First-principles data

Formula & Symmetry & System & Functional & Remark & Result \\
\hline
chlorine-on-oxygen substitutional defect in InGaZnO$_4$ (amorphous, low density, 5.53 g/cm³) & - & mean over sites & HSE06 & a learned potential made the glass; not checked against measurements; the sites that gave a value needn't be typical; some of the neutral vacancies are shallow in r2SCAN, and may ionise in a larger cell & Fermi level, counted upwards from the conduction band minimum, at which the ion takes two electrons and parts into a neutral O vacancy and a distant ion (charge +1) 0.28 eV \\
reaction HfCp2Cl2* + H* → HfCpCl2* + CpH* on Hf/N-terminated HfN(100) & - & - & r2SCAN+rVV10//rev-vdW-DF2 & the same calculation in rev-vdW-DF2 missed its lab check; a lower minimum lies just before the saddle; only an estimate, as no saddle converged & activation energy E$_a$ (reference: reactants adsorbed separately) 1.11 eV \\
cristobalite-like germanium diselenide & I$\bar{4}$2d & Ir$_{\mathrm{Ge}}$ center & HSE06 & - & emission bandwidth at 300 K for electron capture by a center of charge 0 0.30 eV \\
a-InGaZnO (In:Ga:Zn = 1:4:1) & - & O atom (bonded to 1 In, 1 Ga and 1 Zn; 3.39 Å from the defect) at an O vacancy (charge +2; the missing O was bonded to 3 Ga; nearest metals Ga at 1.7 Å, Ga at 2.3 Å, Ga at 2.3 Å, Ga at 3.4 Å and Ga at 3.6 Å) & r2SCAN & such values missed their lab check; a learned potential made the glass & ¹⁷O quadrupolar coupling constant C_Q 4.92 MHz; quadrupole asymmetry parameter η 0.56 \\
H-terminated Si(100)-(2×1) (one H per dimer atom) & - & etch step (*Si)2(*SiH)SiH + H2O2(g) → (*Si)(*SiH)SiH(OH) + *Si(OH) (H2O2 breaking the Si-Si back bond; doped with P; P in place of a subsurface Si, two bonds from the site), 1.18 nm² cell & HSE06-D3(BJ)//r2SCAN+rVV10 & not checked against measurements; a state is metallic, and so sensitive to the k-mesh; its electronic state is in doubt & adsorption energy ΔE$_{ads}$ of the unreacted species (more negative = more strongly bound) -0.28 eV \\
amorphous In-Zn oxide (In:Zn = 1:5) & - & O atom (bonded to 4 Zn; 2.84 Å from the defect) at interstitial H (charge +1; as a hydroxyl; nearest metals Zn at 2.4 Å, Zn at 2.4 Å, Zn at 2.5 Å, Zn at 2.6 Å and Zn at 2.7 Å) & HSE06 on r2SCAN geometries & such values missed their lab check; a learned potential made the glass; includes a lasting rearrangement of the glass & ¹⁷O quadrupolar coupling constant C_Q 2.38 MHz \\
reaction Ru(C2H5)Cp(CO)2* → Ru(C2H5)(CO)2* + (Cp)* on Ru(0001) precovered with 5.0 O per nm² & - & 1.59 nm² cell & harmonic transition-state theory on RPBE//rev-vdW-DF2 & the barrier may be too high, as the path starts above the reactants' lowest state; DFT didn't follow the whole path; may be too fast, as any rise to the separated fragments isn't counted & log10 of the reactive sticking coefficient at 300 °C, neglecting site blocking by the layer -19.5 \\
a-InGaZnO (In:Ga:Zn = 3:1:2) & - & metal with a share of the trapped electrons at interstitial H (charge -1; with two electrons trapped on metals) & HSE06 on r2SCAN geometries & such values missed their lab check, which had only other elements; a learned potential made the glass; most sites may ionize in a larger cell; some sites aren't minima in HSE06; most sites include a lasting rearrangement of the glass; most sites are probably less stable than at charge +1 & mean absolute nuclear quadrupole coupling constant C_Q of indium-115 across 34 sites where that atom is indium 285 MHz; smallest ¹¹⁵In NMR quadrupolar coupling magnitude C_Q among 34 sites where the atom in question is indium 98 MHz; ¹¹⁵In quadrupole coupling e²qQ/h (C_Q), largest magnitude among 34 sites occupied by In 443 MHz; 1σ width of the distribution of indium-115 quadrupolar coupling (C_Q) magnitudes over 34 In sites 85 MHz; mean abs(C_Q) of ¹¹⁵In bonded to 4 O (16 sites) 279 MHz \\
indium gallium oxide (amorphous, 1 In per 1 Ga) & - & O atom (bonded to 3 In and 1 Ga at 1.90 to 2.38 Å), defect-free, quenched sample 8 & r2SCAN with semicore states & such values missed their lab check; a learned potential made the glass & ¹⁷O quadrupolar coupling constant C_Q -3.90 MHz \\
bilayer of GaSe-type Ga2SSe (S-Ga-Ga-Se from the bottom) on GaSe-type Ga2SSe (Se-Ga-Ga-S from the bottom) in AbbA AbbA stacking & - & sites lettered from the bottom, anions in capitals & r2SCAN+rVV10 & not checked against measurements & stacking energy relative to AbbA BccB 70.01 meV per unit cell; van der Waals gap (distance between facing atomic planes) 3.839 angstrom \\
amorphous In-Ga oxide (In:Ga = 1:2) & - & O atom (bonded to 1 In and 3 Ga; to 1 In and 2 Ga without the defect; 2.75 Å from the defect) at an O vacancy holding one H (charge -1; as H on metal; the missing O was bonded to 3 In and 1 Ga; nearest metals Ga at 1.8 Å, In at 2.2 Å, In at 2.4 Å, In at 2.7 Å and Ga at 2.8 Å) & HSE06 on r2SCAN geometries & such values missed their lab check; a learned potential made the glass; metals trap two of the electrons, and in HSE06 such forms are almost never as stable as charge +1; includes a lasting rearrangement of the glass & ¹⁷O quadrupolar coupling constant C_Q 2.68 MHz \\
diamond (carbon) & - & Pt$_{\mathrm{C}}$ center, in its lowest form at each charge & r2SCAN & the spin is unsure & E(−1/0) - E$_{VBM}$ 3.22 eV; linear pressure coefficient of ε(0/-1) − E$_{VBM}$ 5 meV/GPa; pressure coefficient of E$_C$ − ε(0/-1) 0 meV/GPa \\
one carbon atom introduced into the amorphous Ti$_{42}$C$_{17}$N$_{41}$ structure & - & in one cell, at the highest saddle of the easiest endless path, with nearby atoms N 2.03, Ti 2.05, Ti 2.08, Ti 2.10, Ti 2.21, N 2.27, Ti 2.30 Å away, without zero-point energy & PBEsol on rescaled r2SCAN geometries & not checked against measurements; an unconverged hop may be higher; exchange with the host's own atoms wasn't searched, and may be easier; for H in metallic glasses such barriers are mostly above the measured ones; a learned potential made the glass & apparent activation energy of permeation per atom, diamond reference 3.50 eV \\
tetragonal (P42/nmc) HfO$_2$ with N on 1.56% and H on 1.56% of the anion sites & - & stress-free, Hf32O62NH cell & r2SCAN+rVV10 & this method missed its lab check & energy difference from the polar Pca2_1 phase, E − E(Pca2_1) 78.2 meV per formula unit \\
cleavage of the Ti–O bond of Ti(OSiH$_3$)$_2$(OH)–OSiH$_3$, a molecular model of titanium silicate, by HF together with H$_3$O⁺ in water & - & 3 further explicit waters, etchant at 1 mol/L, its parts already together, a path on which the metal first binds the new group & ωB97M-V/SMD//B3LYP-D4 & this method missed its lab check; the metal has fewer neighbors than in many solids, so may react far more easily than its film; the metal may hold too few waters; ωB97M-V's barriers on metals are below measured ones; forms with a further bridge, which can be much lower, were left out & Gibbs free energy barrier at 25 °C (largest rise from the reactants or any preceding minimum) 37.5 kJ/mol; log10 of the Eyring rate constant per bond (s⁻¹) at 25 °C and 1 M preassociated etchant 6.2 \\
α-cristobalite SiO2(101) with 4.9 single silanols per nm² & - & band of the C-C stretch of CH3 bonded to C (one mode per cell) at the reacting site after the step O-MoCl4* + AlEt3 → O-MoEtCl3* + AlEt2Cl (earlier: MoCl5 binds at O-H and loses Cl as HCl), 1.6 nm² cell & r2SCAN+rVV10 & the product may have lower forms & average bond length for the stretching mode 1.524 angstrom; axial component of the bond's Cartesian interatomic force constant 17.1 eV/Å² \\
ordered Mg$_{0.125}$Zn$_{0.875}$Se & F$\bar{4}$3m & N$_{\mathrm{i}}$ center, an ordered alloy, with the pure elements as reservoirs & rev-vdW-DF2 with HSE06 band edges & a lower state may be missing; not checked against measurements & defect formation energy with E$_F$ halfway between the VBM and CBM 3.37 eV; thermodynamically stable charge state at E$_F$ = E$_{VBM}$ + E$_g$/2 0.00 e \\
m-zirconium dioxide & - & Pd$_{\mathrm{Zr}}$ center, net spin 0 μB at charge 0 and 1 μB at charge -1 & DD-r2SCAN & the host also self-traps holes; such barriers missed their lab check, and real ones can be far lower & classical hole trapping barrier from configuration-coordinate potential energy curves, defect charge -1 before capture 0.44 eV; Marcus barrier height for hole trapping at the defect with charge -1 0.33 eV \\
P diffusion along the coincidence interface between Ru (0001) and the N-terminated (111) face of TiN & - & matched at 16:13 surface cells, rotated by 13.9°, TiN strained by 0.3% and 0.3% & RPBE & the same calculation in r2SCAN missed its lab check; an idealized interface & segregation energy from the energetically most favorable site in bulk ruthenium (negative if exothermic) -0.83 eV \\
aqueous cleavage of the Si-N bond of Si(OSi(OH)3)(OH)2-NHSiH3 (a cluster model of nitride with silica on it) by HF2⁻ with NH4⁺ & - & 3 further explicit waters, etchant at 1 mol/L, its parts already together, associative path & r2SCAN-D4/SMD//B3LYP-D4 & this method missed its lab check & ΔG$_{RC}$ relative to isolated reactants (T = 25 °C) 0.5 kJ/mol; G(TS1) − G(separated reactants) for Si–F formation at 25 °C 31.2 kJ/mol; G$_{rel}$ of the intermediate (adduct, 25 °C, separated reactants as reference) -14.5 kJ/mol; Gibbs free energy of TS2 (Si–N bond cleavage) relative to the separated reactants at 25 °C -13.2 kJ/mol; G(product complex) − G(separated reactants) at 25 °C -51.2 kJ/mol \\
gallium zinc oxide (amorphous, 1 Ga per 5 Zn) & - & O atom (bonded to 2 Ga and 1 Zn; 3.57 Å from the defect) at an O vacancy holding one H (charge +1; as H on metal; the missing O was bonded to 2 Ga and 1 Zn; nearest metals Ga at 1.9 Å, Ga at 2.0 Å, Zn at 2.6 Å, Zn at 3.0 Å and Zn at 3.4 Å) & r2SCAN & not checked against measurements; a learned potential made the glass; without the cell's charged background, about 0.2 eV higher per unit of positive charge; with the core hole its sign may differ & initial-state ΔBE(O 1s) vs. the O mean in the defect-free film 0.15 eV; defect-induced initial-state shift in the O 1s binding energy of the same atom 0.14 eV \\
O interstitial near the amorphous SiO$_2$/amorphous InGaZnO$_4$ interface & - & 5.7 Å into the amorphous InGaZnO4 from interface 1, bonded to 1 In + 1 O + 1 Zn at charge +2, bonded to 2 Ga + 1 In + 1 Zn at charge -2 & HSE06 & one site in one model; the defect moves or rebonds away from this site; this method missed its lab check & isotropic 17O hyperfine splitting constant of the atom bearing the most spin density, in the -1 charge state -41.9 MHz \\
aqueous wet-etch step in which HF breaks the Si-Cl bond of Si(SiH$_3$)$_3$-Cl (a cluster model for silicon previously etched with a halogen) & - & 3 further explicit waters, etchant at 1 mol/L, associative path & PBE0-D3(BJ)/SMD//B3LYP-D4 & this method missed its lab check & ΔG$_{RC}$ relative to isolated reactants (T = 25 °C) 29.3 kJ/mol; free energy of TS1 (Si–F formation with H transfer) relative to the isolated reactants at 25 °C 32.6 kJ/mol; G$_{rel}$ of the intermediate (adduct, 25 °C, separated reactants as reference) 19.1 kJ/mol; G(product complex) − G(separated reactants) at 25 °C 3.1 kJ/mol \\
germanium (Ge) & - & P$_{\mathrm{Ge}}$–Bi$_{\mathrm{Ge}}$ complex, net spin 1 μB at charge +1 and 0 μB at charge 0 & DD-r2SCAN & one charge is never the lowest (negative U); it has rearranged away from the named sites & E(0/+1) - E$_{VBM}$ 0.20 eV; E$_{CBM}$ - E(0/+1) 0.50 eV \\
reaction Si2H6* → 2 SiH3* on Ni/Si-terminated NiSi(111) precovered with 1.9 (EtCp) per nm² & - & 1.54 nm² cell & harmonic transition-state theory on r2SCAN+rVV10//rev-vdW-DF2 & the same calculation in rev-vdW-DF2 missed its lab check on clean surfaces' barriers; the barrier may be far too high, as the top wasn't joined to the reactant; no saddle, as the path falls straight to the products & log10 of the forward rate coefficient in s⁻¹ at 200 °C 8.8; log10 of the forward rate coefficient in s⁻¹ at 300 °C 9.0; log10 of the forward rate coefficient in s⁻¹ at 400 °C 9.1; 300 °C reverse rate constant per site at unit coverages, log10(k/s⁻¹) -3.7 \\
RhSi & Pnma & Co migration by the vacancy mechanism, on Si's site, paired with a vacancy of Si, axes b < a < c & PBEsol on r2SCAN geometries & not checked against measurements & impurity–vacancy binding energy (positive if attractive) 0.15 eV \\
C segregated at the Σ5 (210)[001] symmetric tilt grain boundary in bcc W & - & most stable interstitial site, one solute atom per 0.90 nm² & r2SCAN & this method missed its lab check & solute segregation energy, referenced to an interstitial site in bulk W (negative values favour segregation) -2.87 eV \\
gaseous SMe & - & name: methanethiyl radical & binary-encounter-Bethe (BEB) theory on G0W0 levels//ωB97X-D3(BJ) & not checked against measurements & Maxwellian electron-impact ionization rate coefficient at T$_e$ = 2 eV 2.6e-16 m³/s; Maxwellian electron-impact ionization rate coefficient at T$_e$ = 3 eV 1.9e-15 m³/s; Maxwellian electron-impact ionization rate coefficient at T$_e$ = 5 eV 1.1e-14 m³/s; Maxwellian electron-impact ionization rate coefficient at T$_e$ = 10 eV 5.5e-14 m³/s \\
the reaction Mo(CH2CHCH2)Cp(CO)2* + H* → Mo(CH2CHCH2)(CO)2* + CpH* on Mo(110) precovered with 11.4 H per nm² & - & 1.75 nm² cell & harmonic transition-state theory on rev-vdW-DF2 & this method missed its lab check on clean surfaces' barriers; an adsorbed state may be short-lived; the barrier may be too high, as the path starts above the reactants' lowest state; only an estimate, as no saddle converged; may be too fast, as any rise to the separated fragments isn't counted & log10 of the site-normalized forward rate constant in s⁻¹ at unit coverages, 200 °C -17.8; log10 of the site-normalized forward rate constant in s⁻¹ at unit coverages, 300 °C -12.1; log10 of the site-normalized forward rate constant in s⁻¹ at unit coverages, 400 °C -8.1 \\
β-Si3N4(0001) with 6.0 NH2 and 6.0 NH per nm² & - & surface N atom (bonded to H and Si, and to Si of the adsorbate; donating an H bond to N; level with the adsorbate-free surface's top heavy atom) beside the adsorbed product of the step N-Si(SiCl3)Cl2* + N2H4 → N-Si(SiCl3)Cl(NHNH2)* + HCl (earlier: Si2Cl6 binds at N-H and loses Cl as HCl; SiCl3 = trichlorosilyl), coverage 0.67 per nm² & r2SCAN ΔSCF on r2SCAN+rVV10 geometries & its lab check passed, but had no case like this; the product may have lower forms & N 1s core-level binding energy (CLBE, from the surface's pre-adsorption vacuum level, aligned to one measured peak) 401.60 eV; N 1s core-level shift with respect to the substrate line 1.18 eV; initial-state component of the N 1s binding energy shift with respect to the substrate line 0.88 eV; final-state term of ΔE$_B$(N 1s) relative to the substrate peak 0.30 eV \\
aqueous cleavage of the Ge-O bond of GeH2(GeH3)-OH (a cluster model of germanium) by HF with H3O⁺ & - & 3 further explicit waters, etchant at 1 mol/L, its parts already together, associative path & r2SCAN-D4/SMD//B3LYP-D4 & this method missed its lab check & ΔG$_{RC}$ relative to isolated reactants (T = 25 °C) 17.6 kJ/mol; G(product complex) − G(separated reactants) at 25 °C 2.7 kJ/mol \\
amorphous Ga2O3 & - & Ga atom (bonded to 4 O; 3.25 Å from the defect) at interstitial H (charge +1; as a hydroxyl; nearest metals Ga at 2.4 Å, Ga at 2.5 Å, Ga at 3.0 Å, Ga at 3.1 Å and Ga at 3.2 Å) & LAK on r2SCAN geometries & such values missed their lab check; a learned potential made the glass & NQCC C_Q for Ga-71 11.0 MHz \\